Relaxed structures from a DFT study of one impact of a neutral 25 eV Br atom on bare Si(100), with buckled dimers (p(2×2)); incident along the normal, on a line that passes 1.79 Å from Si at the top and 0.84 Å from Si 1.4 Å below the top

They can include metastable forms, forms that only their symmetry keeps from distorting, and reference structures, such as a clean host or a free molecule. Many lattices were held, and may come from another functional. Learned potentials proposed many of the starting structures, and made any amorphous part.

A slab after an impact (1 Br, 32 H and 144 Si atoms, net moment 1 μB), relaxed in r2SCAN with the first 64 atoms held:
177
Lattice="10.8715 10.8715 0 -10.8715 10.8715 0 0 0 25.9" pbc="T T F"
H -1.903 3.509 2
H 3.515 3.532 2.007
H -0.791 4.62 2
H 4.622 4.638 2.007
H -4.622 6.233 2.007
H 0.791 6.251 2
H -3.515 7.339 2.007
H 1.903 7.362 2
H -7.338 8.945 2
H 3.533 8.945 2
H -1.92 8.968 2.007
H 8.951 8.968 2.007
H -6.227 10.056 2
H -0.814 10.074 2.007
H 4.644 10.056 2
H 10.057 10.074 2.007
H -10.057 11.669 2.007
H -4.644 11.687 2
H 0.814 11.669 2.007
H 6.227 11.687 2
H -8.951 12.775 2.007
H -3.533 12.798 2
H 1.92 12.775 2.007
H 7.338 12.798 2
H -1.903 14.381 2
H 3.515 14.404 2.007
H -0.791 15.492 2
H 4.621 15.51 2.007
H -4.622 17.105 2.007
H 0.791 17.123 2
H -3.515 18.211 2.007
H 1.903 18.234 2
Si 0 0 2.928
Si -2.718 2.718 2.928
Si 2.718 2.718 2.928
Si -5.436 5.436 2.928
Si 0 5.436 2.928
Si 5.436 5.436 2.928
Si -8.154 8.154 2.928
Si -2.718 8.154 2.928
Si 2.718 8.154 2.928
Si 8.154 8.154 2.928
Si -5.436 10.872 2.928
Si 0 10.872 2.928
Si 5.436 10.872 2.928
Si -2.718 13.589 2.928
Si 2.718 13.589 2.928
Si 0 16.307 2.928
Si -1.359 1.359 4.287
Si -4.077 4.077 4.287
Si 1.359 4.077 4.287
Si -6.795 6.795 4.287
Si -1.359 6.795 4.287
Si 4.077 6.795 4.287
Si -9.513 9.513 4.287
Si -4.077 9.513 4.287
Si 1.359 9.513 4.287
Si 6.795 9.513 4.287
Si -6.795 12.231 4.287
Si -1.359 12.231 4.287
Si 4.077 12.231 4.287
Si -4.077 14.948 4.287
Si 1.359 14.948 4.287
Si -1.359 17.666 4.287
Si 0.001 2.723 5.65
Si -2.717 5.435 5.62
Si 0.005 8.153 5.63
Si -8.155 10.873 5.624
Si 2.711 10.875 5.627
Si -5.428 13.58 5.631
Si 5.441 13.586 5.621
Si -2.724 16.311 5.627
Si -0.003 19.028 5.619
Si 2.732 5.42 5.658
Si -5.435 8.157 5.655
Si 5.424 8.164 5.656
Si -2.715 10.869 5.662
Si 8.153 10.871 5.652
Si -0.004 13.592 5.659
Si 2.719 16.306 5.654
Si -1.36 4.109 6.984
Si -4.052 6.781 6.985
Si 1.369 6.817 6.98
Si -6.812 9.531 6.992
Si -1.333 9.502 7.007
Si 4.06 9.557 7.005
Si -9.496 12.218 6.985
Si -4.09 12.239 7.012
Si 1.368 12.212 7.001
Si 6.79 12.257 6.991
Si -6.776 14.897 7.014
Si 4.097 14.927 6.987
Si -1.386 14.963 6.999
Si -4.088 17.64 6.985
Si 1.337 17.684 6.982
Si -1.354 20.358 6.987
Si -2.71 2.741 8.328
Si -5.381 5.388 8.332
Si 0.009 5.466 8.331
Si -2.678 8.115 8.349
Si 8.117 8.15 8.322
Si 2.711 8.181 8.344
Si -10.843 10.842 8.318
Si 2.734 13.576 8.345
Si -0.063 16.371 8.336
Si 2.693 19.042 8.335
Si 0.043 10.839 8.38
Si -5.473 10.891 8.366
Si 5.392 10.961 8.362
Si -8.122 13.518 8.378
Si -2.738 13.606 8.373
Si -5.405 16.251 8.36
Si -1.337 1.35 9.599
Si 1.371 4.065 9.607
Si 4.087 6.781 9.607
Si -4.081 9.491 9.603
Si 6.754 9.553 9.607
Si 1.32 14.967 9.576
Si 4.088 17.634 9.58
Si -1.364 12.212 9.657
Si -4.019 4.076 9.771
Si -1.302 6.814 9.772
Si 1.399 9.505 9.808
Si 4.079 12.326 9.837
Si -4.08 14.91 9.824
Si -1.45 17.683 9.757
Si 1.354 20.384 9.755
Si -6.817 12.161 9.864
Si 0.047 2.675 10.924
Si 2.73 5.421 10.923
Si -5.391 8.067 10.907
Si 5.417 8.169 10.921
Si 8.11 10.928 10.91
Si 2.674 16.314 10.91
Si -2.719 10.82 10.956
Si -0.011 13.638 10.95
Si -2.594 5.381 11.142
Si -0.147 19.131 11.068
Si 0.043 8.15 11.217
Si 2.764 10.883 11.186
Si -5.462 13.559 11.228
Si 5.452 13.735 11.235
Si -2.773 16.338 11.212
Si -8.163 10.74 11.273
Si 1.206 17.648 12.217
Si -3.957 6.86 12.292
Si -1.147 4.035 12.441
Si 1.389 6.63 12.447
Si 9.449 9.713 12.43
Si 1.314 12.308 12.394
Si 1.225 1.305 12.478
Si 4.073 4.217 12.46
Si 6.611 6.829 12.461
Si -6.761 9.135 12.488
Si 4.23 9.524 12.463
Si -1.344 9.637 12.453
Si -4.116 12.032 12.466
Si 6.77 12.155 12.455
Si -1.33 14.92 12.467
Si 4.218 15.469 12.536
Si 2.266 14.358 13.028
Si -2.015 2.017 13.153
Si 2.032 3.378 13.155
Si 3.426 7.466 13.163
Si 7.415 8.891 13.15
Si -2.044 12.813 13.196
Si 3.336 17.826 13.376
Si -3.131 8.602 13.62
Si -4.948 10.145 13.632
Si 0.556 15.815 13.594
Si -0.377 11.366 13.821
Si 0.489 4.957 13.884
Si 4.974 5.891 13.9
Si 5.873 10.471 13.89
Si 10.4 11.314 13.902
Si 1.346 17.809 14.612
Br -2.523 7.942 15.679

A slab after an impact (1 Br, 32 H and 144 Si atoms), relaxed in PBEsol with the first 64 atoms held:
177
Lattice="10.8715 10.8715 0 -10.8715 10.8715 0 0 0 25.9" pbc="T T F"
H -1.903 3.509 2
H 3.515 3.532 2.007
H -0.791 4.62 2
H 4.622 4.638 2.007
H -4.622 6.233 2.007
H 0.791 6.251 2
H -3.515 7.339 2.007
H 1.903 7.362 2
H -7.338 8.945 2
H 3.533 8.945 2
H -1.92 8.968 2.007
H 8.951 8.968 2.007
H -6.227 10.056 2
H -0.814 10.074 2.007
H 4.644 10.056 2
H 10.057 10.074 2.007
H -10.057 11.669 2.007
H -4.644 11.687 2
H 0.814 11.669 2.007
H 6.227 11.687 2
H -8.951 12.775 2.007
H -3.533 12.798 2
H 1.92 12.775 2.007
H 7.338 12.798 2
H -1.903 14.381 2
H 3.515 14.404 2.007
H -0.791 15.492 2
H 4.621 15.51 2.007
H -4.622 17.105 2.007
H 0.791 17.123 2
H -3.515 18.211 2.007
H 1.903 18.234 2
Si 0 0 2.928
Si -2.718 2.718 2.928
Si 2.718 2.718 2.928
Si -5.436 5.436 2.928
Si 0 5.436 2.928
Si 5.436 5.436 2.928
Si -8.154 8.154 2.928
Si -2.718 8.154 2.928
Si 2.718 8.154 2.928
Si 8.154 8.154 2.928
Si -5.436 10.872 2.928
Si 0 10.872 2.928
Si 5.436 10.872 2.928
Si -2.718 13.589 2.928
Si 2.718 13.589 2.928
Si 0 16.307 2.928
Si -1.359 1.359 4.287
Si -4.077 4.077 4.287
Si 1.359 4.077 4.287
Si -6.795 6.795 4.287
Si -1.359 6.795 4.287
Si 4.077 6.795 4.287
Si -9.513 9.513 4.287
Si -4.077 9.513 4.287
Si 1.359 9.513 4.287
Si 6.795 9.513 4.287
Si -6.795 12.231 4.287
Si -1.359 12.231 4.287
Si 4.077 12.231 4.287
Si -4.077 14.948 4.287
Si 1.359 14.948 4.287
Si -1.359 17.666 4.287
Si -2.722 5.428 5.635
Si 2.743 5.426 5.625
Si 5.447 8.132 5.647
Si -5.435 8.164 5.639
Si -0.013 8.157 5.625
Si -8.194 10.918 5.621
Si -2.701 10.863 5.642
Si 2.691 10.876 5.612
Si -5.465 13.615 5.623
Si -0.014 13.597 5.65
Si 5.456 13.564 5.611
Si -2.675 16.29 5.642
Si 2.723 16.297 5.639
Si -0.011 2.719 5.663
Si 8.155 10.869 5.66
Si 0.017 19.027 5.664
Si 1.406 6.83 6.92
Si 3.996 9.47 6.928
Si -6.761 9.625 6.913
Si -4.011 12.335 6.911
Si 4.021 14.831 6.938
Si -1.396 4.071 7.015
Si 4.053 4.074 7.026
Si -4.12 6.745 6.989
Si -1.409 9.438 7.017
Si 1.284 12.164 6.977
Si 6.788 12.249 7.005
Si -4.029 17.631 6.988
Si 1.448 17.706 7.02
Si -1.343 20.387 7.034
Si 1.333 1.356 7.052
Si -1.252 15.029 7.055
Si 0.015 5.52 8.249
Si 5.345 10.852 8.194
Si -5.448 11.068 8.211
Si -7.994 8.228 8.292
Si 2.659 13.491 8.31
Si -2.699 13.688 8.319
Si 5.406 16.162 8.262
Si -5.398 16.282 8.337
Si 2.628 2.768 8.414
Si -2.813 8.078 8.412
Si 2.66 8.167 8.361
Si -0.023 10.773 8.365
Si -2.642 18.953 8.376
Si -2.678 2.699 8.479
Si 0.176 16.363 8.481
Si 0.029 21.697 8.454
Si 6.576 9.356 9.419
Si -6.552 6.845 9.545
Si -4.107 9.723 9.542
Si 4.02 6.734 9.588
Si 3.929 12.043 9.626
Si -1.372 12.244 9.571
Si -1.321 6.793 9.739
Si -9.413 9.434 9.71
Si -6.73 12.387 9.686
Si 6.501 14.676 9.668
Si 1.199 4.123 9.752
Si 1.278 9.428 9.832
Si 9.35 11.978 9.82
Si 1.581 14.938 9.806
Si -4.032 14.994 9.77
Si -1.264 17.651 9.858
Si -1.486 4.483 10.143
Si -4.453 7.561 10.665
Si 5.331 8.112 10.914
Si 7.76 10.621 10.919
Si -8.025 10.871 10.883
Si -0.047 13.61 10.898
Si 2.684 5.46 10.986
Si -2.769 10.982 10.957
Si 5.058 13.481 11.021
Si -0.102 8.11 11.235
Si -5.989 9.515 11.189
Si 2.687 10.773 11.152
Si -5.411 13.684 11.175
Si -2.673 16.317 11.191
Si 0.341 18.853 11.21
Si 3.341 15.132 11.527
Si 1.426 1.865 11.712
Br -3.715 4.958 11.691
Si -6.925 7.378 11.724
Si -0.056 3.875 11.929
Si -1.804 2.129 11.965
Si 6.714 12.252 12.238
Si 6.832 7.009 12.317
Si 4.208 4.372 12.437
Si -1.843 9.31 12.407
Si 1.106 12.061 12.379
Si 1.432 6.766 12.486
Si 4.379 9.693 12.453
Si -4.068 12.237 12.455
Si -1.361 14.792 12.463
Si 7.819 9.129 12.821
Si 1.546 17.379 12.848
Si 1.556 14.287 12.887
Si -0.698 20.224 12.938
Si -0.228 0.752 13.009
Si 3.546 7.62 13.037
Si -4.011 8.295 12.995
Si -1.056 11.423 13.049
Si -5.317 10.355 13.241
Si -7.83 10.491 13.283
Si 3.74 16.622 13.338
Si 2.292 3.434 13.405
Si 1.438 19.573 13.621
Si 5.152 6.107 13.799
Si 0.575 5.002 13.868
Si 6.139 10.591 13.907
Si -2.391 13.149 13.879
Si 0.178 15.788 14.003
Si -9.197 12.203 14.289

A slab after an impact (1 Br, 32 H and 144 Si atoms), relaxed in RPBE with the first 64 atoms held:
177
Lattice="10.8715 10.8715 0 -10.8715 10.8715 0 0 0 25.9" pbc="T T F"
H -1.903 3.509 2
H 3.515 3.532 2.007
H -0.791 4.62 2
H 4.622 4.638 2.007
H -4.622 6.233 2.007
H 0.791 6.251 2
H -3.515 7.339 2.007
H 1.903 7.362 2
H -7.338 8.945 2
H 3.533 8.945 2
H -1.92 8.968 2.007
H 8.951 8.968 2.007
H -6.227 10.056 2
H -0.814 10.074 2.007
H 4.644 10.056 2
H 10.057 10.074 2.007
H -10.057 11.669 2.007
H -4.644 11.687 2
H 0.814 11.669 2.007
H 6.227 11.687 2
H -8.951 12.775 2.007
H -3.533 12.798 2
H 1.92 12.775 2.007
H 7.338 12.798 2
H -1.903 14.381 2
H 3.515 14.404 2.007
H -0.791 15.492 2
H 4.621 15.51 2.007
H -4.622 17.105 2.007
H 0.791 17.123 2
H -3.515 18.211 2.007
H 1.903 18.234 2
Si 0 0 2.928
Si -2.718 2.718 2.928
Si 2.718 2.718 2.928
Si -5.436 5.436 2.928
Si 0 5.436 2.928
Si 5.436 5.436 2.928
Si -8.154 8.154 2.928
Si -2.718 8.154 2.928
Si 2.718 8.154 2.928
Si 8.154 8.154 2.928
Si -5.436 10.872 2.928
Si 0 10.872 2.928
Si 5.436 10.872 2.928
Si -2.718 13.589 2.928
Si 2.718 13.589 2.928
Si 0 16.307 2.928
Si -1.359 1.359 4.287
Si -4.077 4.077 4.287
Si 1.359 4.077 4.287
Si -6.795 6.795 4.287
Si -1.359 6.795 4.287
Si 4.077 6.795 4.287
Si -9.513 9.513 4.287
Si -4.077 9.513 4.287
Si 1.359 9.513 4.287
Si 6.795 9.513 4.287
Si -6.795 12.231 4.287
Si -1.359 12.231 4.287
Si 4.077 12.231 4.287
Si -4.077 14.948 4.287
Si 1.359 14.948 4.287
Si -1.359 17.666 4.287
Si 2.723 10.857 5.646
Si -5.442 13.606 5.646
Si -0.006 2.723 5.674
Si 2.708 5.442 5.678
Si -2.73 5.452 5.652
Si 5.452 8.127 5.673
Si -5.452 8.169 5.682
Si -0.002 8.156 5.652
Si -8.167 10.884 5.66
Si -2.724 10.881 5.682
Si 8.156 10.862 5.675
Si -0.001 13.587 5.685
Si 5.432 13.592 5.658
Si -2.683 16.292 5.679
Si 2.72 16.306 5.688
Si 0.011 19.017 5.67
Si -1.394 4.091 7.025
Si -4.082 6.8 7.045
Si 1.316 6.8 7.048
Si -1.354 9.5 7.037
Si 4.04 9.464 7.012
Si 1.354 12.182 7.022
Si 6.757 12.213 7.027
Si -4.075 12.296 7.036
Si -6.794 14.942 7.039
Si -6.815 9.553 7.057
Si -9.517 12.224 7.055
Si 4.073 14.924 7.061
Si -1.293 14.981 7.114
Si -4.041 17.63 7.06
Si 1.38 17.688 7.087
Si -1.34 20.361 7.051
Si 2.699 2.737 8.416
Si -5.405 5.406 8.432
Si -0.084 5.474 8.42
Si 2.673 8.146 8.426
Si -2.726 8.174 8.427
Si 0.029 10.814 8.43
Si 5.422 10.784 8.365
Si -5.506 11.004 8.396
Si 2.752 13.474 8.398
Si 8.119 13.587 8.368
Si -5.418 16.267 8.427
Si -2.644 18.961 8.439
Si 0.008 21.718 8.438
Si -8.162 8.208 8.48
Si -2.716 13.641 8.456
Si 0.143 16.303 8.558
Si -3.975 9.771 9.638
Si 1.31 4.113 9.72
Si 4.066 6.774 9.721
Si -6.576 6.988 9.723
Si 6.813 9.472 9.715
Si 9.477 12.237 9.709
Si -1.277 12.271 9.725
Si 4.061 12.08 9.792
Si 6.784 14.886 9.822
Si -1.436 6.805 9.883
Si -9.524 9.533 9.922
Si 1.327 9.456 9.902
Si -6.853 12.302 9.894
Si -4.097 14.939 9.909
Si 1.633 14.907 9.899
Si -1.317 17.626 9.95
Si -0.074 2.764 11.042
Si 5.415 8.151 11.045
Si -5.31 8.493 11.038
Si 8.056 10.94 11.049
Si 2.684 5.447 11.078
Si -2.654 11.005 11.13
Si 5.364 13.507 11.133
Si 0.061 13.639 11.089
Si -2.812 5.408 11.254
Si -0.058 8.107 11.317
Si 2.677 10.818 11.308
Si -8.228 10.965 11.311
Si -5.489 13.616 11.34
Si -2.794 16.343 11.317
Si -0.052 19.1 11.371
Si 3.464 14.865 11.585
Si 1.362 17.087 11.783
Si 4.005 17.094 11.942
Si -4.453 6.7 12.455
Si -1.346 14.917 12.522
Si 1.119 1.418 12.587
Si -1.31 4.097 12.571
Si 4.042 4.251 12.633
Si 1.279 6.618 12.622
Si 6.596 6.823 12.617
Si -1.515 9.522 12.572
Si 4.176 9.473 12.576
Si -6.763 9.587 12.571
Si 9.433 9.767 12.613
Si -4.215 12.062 12.646
Si 6.641 12.099 12.6
Si 1.082 12.051 12.652
Si 1.858 14.184 13.119
Si -3.695 8.757 13.218
Si 1.94 3.479 13.288
Si 3.368 7.402 13.286
Si 7.374 8.916 13.287
Si -2.126 12.82 13.297
Si 8.744 12.886 13.252
Si 2.93 18.578 13.497
Si 0.401 15.956 13.728
Si 0.517 18.403 13.79
Si -0.51 0.508 14.119
Si 0.323 4.999 14.104
Si 4.973 5.883 14.129
Si -5.141 10.414 14.147
Si 5.759 10.442 14.105
Si -0.613 11.174 14.095
Br 3.722 17.869 15.532
